Simulation summary

SnO2 (P42/mnm) with Sb on 6.25% of the Sn sites (1.7×10²¹ cm⁻³), periodic array of neutral dopants, at the undoped r2SCAN lattice, site symmetry mmm by r²SCAN (remark: not checked against measurements) -> interatomic distance from Sb averaged over its first nearest neighbors (1NN) 2.013 Å, smallest interatomic separation between Sb and its nearest neighbors (NN) 2.008 Å, largest distance from Sb to a nearest neighbor 2.016 Å, displacement of the Sb atom from its ideal lattice site 0.00 Å, mean undoped-host bond length at the substitution site 2.064 Å
heavily Sb-doped ZnO (P6₃mc) at a doping level of 8.8×10²⁰ cm⁻³ (2.08% of Zn replaced), neutral dopant in a 3m configuration, repeated periodically, cell clamped at the dopant-free r2SCAN lattice by r²SCAN (remark: not checked against measurements; another form is close in energy, and other methods may prefer it) -> interatomic distance from Sb averaged over its first nearest neighbors (1NN) 2.170 Å, smallest interatomic separation between Sb and its nearest neighbors (NN) 2.029 Å, largest distance from Sb to a nearest neighbor 2.594 Å, displacement of the Sb atom from its ideal lattice site 0.16 Å, mean undoped-host bond length at the substitution site 1.973 Å, mean stress-free linear lattice strain 0.366 %